First-principles data

With RPBE on rescaled r2SCAN geometries, we obtain for a free-standing 1.58 nm diameter [111] nanowire of Al in Fm-3m (85 atoms per repeat, 300 K, current along the wire) (remark: not checked against measurements) a G_ball of 21.4 G₀, an area-specific ballistic conductance G_bal/A of 0.819 ×10¹⁵ S/m², a per-area ballistic conductance ratio (G/A)/(G/A)_bulk of 0.561 and a conductivity ratio σ/σ_bulk assuming equal, constant relaxation times of 0.331.